crystal	symmetry	method	formation energy [eV/atom]
Gd2Co2Ru3Ga9	I4/mmm	r2SCAN	-0.42
MnNiO5S	C2/m, No. 12	r2SCAN	-1.50
CoTa3	I4/mcm, No. 140	PBE	0.18
BeCrMnS4	Pnma, No. 62	r2SCAN	-1.00
I2Pd2S	I4_1/amd, No. 141	r2SCAN	-0.35
Cs2KTbCl6	Fm-3m	r2SCAN0	-2.52
BLaS3	Pna2_1, No. 33	HSEsol	-1.51
TlSbO2	Imma	HSE06+D3	-1.04
CaMn2O4	Ama2, No. 40	r2SCAN+rVV10	-2.53
F3OP	R-3m, No. 166	r2SCAN+D4	-2.65
B2LaRh3	P6/mmm, No. 191	r2SCAN	-0.72
Co5Fe4S8	F-43m	PBE	-0.43